Simulation summary

| Formula | Symmetry | Case | Theory | Remark | Result |
|---|---|---|---|---|---|
| 4H-SiC | P63mc | Na-for-C substitution, 4H structure, Na relaxed to an interstitial-like position next to the vacant hexagonal carbon site, defect charge +3 | DFT-HSE06 | from a small supercell, whose images affect the defect strongly | distance from Na to Si (the nearest Si among the neighbors of Na and of its starting site) 2.26 Å; stretching force constant between Na and Si (the nearest Si among the neighbors of Na and of its starting site) 8.9 eV/Å²; distance from Na to C (the 2 nearest C among the neighbors of Na and of its starting site) 2.31 Å; stretching force constant between Na and C (the 2 nearest C among the neighbors of Na and of its starting site) 3.1 eV/Å²; distance from Na to Si (the 2nd to 3rd nearest Si among the neighbors of Na and of its starting site) 2.38 Å; stretching force constant between Na and Si (the 2nd to 3rd nearest Si among the neighbors of Na and of its starting site) 7.3 eV/Å² |
| diamond cubic Si | - | Na at an interstitial site, defect charge of +1 | DFT-r2SCAN | - | distance from Na to Si (the 4 nearest Si) 2.50 Å; stretching force constant between Na and Si (the 4 nearest Si) 4.8 eV/Å²; distance from Na to Si (the 5th to 10th nearest Si) 2.78 Å; stretching force constant between Na and Si (the 5th to 10th nearest Si) 2.1 eV/Å² |